Calculated properties

the aqueous-phase oxidation of Ga(OH)₂(H₂O)-PH₂ (a model cluster for GaP) with Br₂ at the Ga-P bond (extra explicit H2O: 3, etchant: 1 mol/L, reaction type: multistep oxidation) was studied in r²SCAN-D4/SMD//B3LYP-D4 (remark: this method missed its lab check; in ωB97M-V/SMD it lies below a neighboring minimum, so is no barrier from that side; the vibrations don't confirm a saddle; includes the metal's uptake of water; the metal may hold too few waters), where its Gibbs energy of the third transition state relative to the separated reactants (Ga-Br forms and P-Br breaks, 25 °C) equals -171.3 kJ/mol.
Within PBE0-D3(BJ)/SMD//B3LYP-D4, H₂F₃⁻ attack on a SiF₃-OSi(OH)₃ cluster representing SiO₂ with Si–O bond rupture in aqueous medium (associative pathway, 3 additional explicit waters, etchant concentration 1 mol/L) (remark: this method missed its lab check; in ωB97M-V/SMD it lies below a neighboring minimum, so is no barrier from that side) is found to have a ΔG(separated reactants → H-transfer TS3) at 25 °C of -20.6 kJ mol⁻¹.
the aqueous cleavage of the Si-O bond of Si(OSiH3)F2-OSiH3 (a cluster model of SiO2) by water (helped by NH4⁺) (associative pathway, 3 additional explicit waters, etchant concentration 1 mol/L) was studied in ωB97M-V/C-PCM//B3LYP-D4 (remark: this method missed its lab check; in ωB97M-V/SMD it lies below a neighboring minimum, so is no barrier from that side), where its ΔG(separated reactants → H-transfer TS3) at 25 °C equals 60.5 kJ mol⁻¹.
Within LC-ωPBE-D3(BJ)/SMD//B3LYP-D4, the aqueous InCl₂(H₂O)-AsH₂ + HF reaction (In–As cleavage, InAs cluster model) (pathway with the entering group first bound to the metal, at 1 M etchant with 3 more explicit waters) (remark: this method missed its lab check; the vibrations don't confirm a saddle; includes the metal's uptake of water; the metal may hold too few waters) is found to have a relative Gibbs energy of TS3 (In-As scission, 25 °C, separated reactants = 0) of 33.9 kJ mol⁻¹.
Si-O scission by HF with HCl (aqueous, SiO₂ modeled as the cluster Si(OH)₂F-OSiH₃) (with 3 extra water molecules treated explicitly, 1 mol L⁻¹ preassembled etchant, via an associative pathway) was studied in DLPNO-CCSD(T)/CBS//B3LYP-D4 plus ωB97M-V/SMD solvation (remark: this method missed its lab check; in ωB97M-V/SMD it lies below a neighboring minimum, so is no barrier from that side), where its relative Gibbs energy of TS3 (Si-O scission, 25 °C, separated reactants = 0) equals 29.7 kJ mol⁻¹.
GeH(SiH₃)F-H + OH⁻ (aqueous Ge-H cleavage, SiGe cluster model) (associative pathway, 3 additional explicit waters, etchant concentration 1 mol/L) was studied in DLPNO-CCSD(T)/CBS//B3LYP-D4 plus ωB97M-V/SMD solvation (remark: this method missed its lab check; in ωB97M-V/SMD it lies below a neighboring minimum, so is no barrier from that side), where its ΔG(separated reactants → H-transfer TS3) at 25 °C equals 93.2 kJ mol⁻¹.
Within LC-ωPBE-D3(BJ)/SMD//B3LYP-D4, aqueous-phase silicon–oxygen bond scission by HF with H₃O⁺ participation in silicon oxynitride modeled as the Si(OSiH₃)₂(NH₂)-OSiH₃ cluster (with 3 extra water molecules treated explicitly, 1 mol L⁻¹ preassembled etchant, via an associative pathway) (remark: this method missed its lab check; in ωB97M-V/SMD it lies below a neighboring minimum, so is no barrier from that side) is found to have a ΔG(separated reactants → H-transfer TS3) at 25 °C of -22.7 kJ mol⁻¹.
Within r²SCAN-D4/SMD//B3LYP-D4, the aqueous-phase H₃PO₄ attack that cleaves the Y–O bond of the Y-silicate model cluster Y(OH)₂(H₂O)-OSi(OH)₃ (pathway with the entering group first bound to the metal, at 1 M etchant with 3 more explicit waters) (remark: this method missed its lab check; in ωB97M-V/SMD it lies below a neighboring minimum, so is no barrier from that side; includes the metal's uptake of water; the metal may hold too few waters; forms with a further bridge, which can be much lower, were left out) is found to have a relative Gibbs energy of TS3 (Y-O scission, 25 °C, separated reactants = 0) of -108.9 kJ mol⁻¹.